Calculated properties

1. Ga on Hf's site near the interface of amorphous HfO2 on amorphous InGaZn4O7, 6.0 Å into the amorphous HfO2 from interface 2, at a site bonded to 6 O: TASK (remark: one site in one model; one charge is only metastable; involves a charge at which the stack's own anions bond to each other; not converged with the cell's size; the same calculation in HSE06 missed its lab check) Fermi level above the amorphous InGaZn$_4$O$_7$ VBM at which charge states +3 and +2 have equal formation energy -1.13 eV